When the gas-phase oxidative addition CoCp(CO) + N2H4 → Co(NH2)2Cp(CO) is calculated with ωB97X-D3(BJ), the Co partial charge in the first reactant (Hirshfeld scheme) is 0.15 e, the d(N–N) of the reacting bond in the second reactant is 1.42 Å, the N-N Mayer bond order (reacting bond, second reactant) is 1.08 and the Hirshfeld charge of the reacting N atom in the second reactant is -0.23 e.
We ran ωB97X-D3(BJ) on Co(CO)3 + SiH4 → CoH(SiH3)(CO)3 (gas phase, oxidative addition) and found that its Co partial charge in the first reactant (Hirshfeld scheme) is 0.06 e, its d(Si–H) of the reacting bond in the second reactant is 1.48 Å, its Si–H Mayer bond order in the second reactant (reacting bond) is 0.96 and its Hirshfeld charge at the Si center of the second reactant is 0.29 e.